| formula | symmetry | method | remark | formation energy [eV atom⁻¹] | experimental value |
|---|---|---|---|---|---|
| Y3PdCd2 | No. 123 | LDA | doubtful: it includes the strain energy of another functional's geometry | -0.53 | - |
| SrZrO3 | P21/m | MACE-MPA-0 (machine-learned potential) | - | -3.32 | SrZrO3 (Pnma): formation enthalpy = -1767.3 kJ/mol (298 K) |
| Hg3Se2Te | No. 156 | PBEsol | - | -0.20 | - |
| GaAl3PSb3 | No. 160 | r2SCAN | - | -0.28 | - |